Calculated properties

HSE06 on r2SCAN geometries (VASP) gives interstitial O at the coherent twin boundary on (111) in Ge in Fd-3m (charge 0) (remark: not checked against measurements) a defect–fault interaction energy at the energetically preferred fault site, negative if attractive of -0.096 eV.
RPBE on rescaled rev-vdW-DF2 geometries gives As in place of one Zr atom 1.1 Å below the Si-terminated ZrSi2(021) surface (axes c < a < b, As relaxes off the site) (remark: the same calculation in rev-vdW-DF2 missed its lab check on pure metals; metastable, as a structure with a displaced host atom lies lower; reference state: metastable, as a structure with a displaced host atom lies lower) a segregation energy relative to the equivalent site 4.6 Å below the surface (negative if this site is favored) of -0.86 eV.
RPBE on rescaled r2SCAN geometries (VASP) predicts that Cu on Au's site at the coherent twin boundary on (111) in Au in Fm-3m (remark: not checked against measurements) has a segregation energy at the site closest to the fault plane (negative = bound) of 0.012 eV and a segregation energy at the lowest-energy site near the fault (negative = bound) of 0.008 eV.
HSE06 on r2SCAN geometries (VASP) gives P on Se's site at the I2 stacking fault on (0001) in CdSe in P63mc (charge -1) (remark: not checked against measurements; uncertain by about 0.01 eV from the potential step across the fault) a dopant segregation energy at the site closest to the fault plane, taken from the side of the polar fault with the lower dopant energy, negative values meaning segregation is favored of 0.016 eV and a minimum segregation energy over sites near the planar fault, for the side of the polar fault on which the defect has the lower energy, negative if bound to the fault of -0.002 eV.
r2SCAN gives cobalt on a titanium site at an I2-type (0001) stacking fault in Ti in P6_3/mmc, #194 (remark: not checked against measurements; a lower structure may be missing; this method probably overstates the magnetism) a segregation energy at the site closest to the fault plane (negative = bound) of -0.218 eV.
HSE06 on r2SCAN geometries (VASP) gives Sc_Si at the (0001) I3 (T2) stacking fault in Si in P6_3/mmc, #194 (q = -1) (remark: not checked against measurements; a lower structure may be missing) a segregation energy at the site closest to the fault plane (negative = bound) of 0.110 eV and a segregation energy to the near-fault site favored by r2SCAN, though not by this method, with negative values indicating binding of 0.135 eV.
r2SCAN gives interstitial N atom at a coherent twin interface on the (112) plane of Nb in Im-3m, #229 (with an in-plane translation away from the ideal structure) (remark: not checked against measurements; may be too low, as whole planes slid; may not be converged with the cell's size) a defect–fault interaction energy at the energetically preferred fault site, negative if attractive of 0.098 eV.
r2SCAN (VASP) gives Au on Ag's site at the coherent twin boundary on (111) in Ag in Fm-3m (remark: not checked against measurements) a segregation energy at the site closest to the fault plane (negative = bound) of 0.003 eV and a segregation energy at the lowest-energy site near the fault (negative = bound) of 0.001 eV.